* LaPdGeP in P4/nmm, (100) surface, 12.5 Å film: HSE12s calculated electronic band gap 0.0 eV
* monoclinic Ga3Al2NP4 in C2: r²SCAN E_form -0.6 eV/atom
* In3AsSb2 in P-4m2: vdW-DF-cx calculated gap between the highest occupied and lowest unoccupied levels 0.000 eV
* tetragonal PdKCsH2 in I4mm, (110) facet, thickness t = 6.0 Å: PBEsol conduction band minimum below the vacuum level 1.5 eV
* tetragonal Al2NP in P-4m2, Ge at the N position, substitution level 1/8: r²SCAN cell parameter a 3.551 Å, cell parameter along the c axis 4.931 Å, doped-site bond distance d_avg, averaged over the 4 nearest neighbours 2.471 Å, relative change in volume per atom 5.001 %
* Cs6Na2Pb7Sb in P1, far pair: HSE06 calculated maximum gap around the Fermi energy 0.320 eV, calculated gap between the highest occupied and lowest unoccupied levels 0.000 eV
* Pt2Hf, (101) film, ~13 Å thick ({301} of the parent tetragonal lattice): optB86b-vdW WF 5.0 eV
* Hf2Si in I4/mcm, Mg substituting for Si, 1 in 8: HSE06 energy of substitution 3.8 eV
* tetragonal Cu3Pt2 in P42/m, neutral vacancy on the Pt sublattice, 40-atom supercell, Cu-rich conditions: r²SCAN E_form 1.0 eV
* cubic AuPtTi6 in Pm-3: r²SCAN cell parameter a 5.053 Å
* monoclinic Rh2K2SeS3 in Cm: rVV10 (remark: doubtful: it includes the strain energy of another functional's geometry) ΔH_mix relative to KRhSe2 (P-3m1) and KRhS2 (P-3m1) 8.557 meV atom⁻¹
* monoclinic Cu2Au5 in C2/c, (001) facet, thickness t = 7.3 Å: PBEsol (remark: doubtful: the cells may differ in a second way, such as a distortion that only some of them made, so their differences needn't come from the stated change) electronic density of states near the Fermi level (within about 0.2 eV) 0.326 states/eV per atom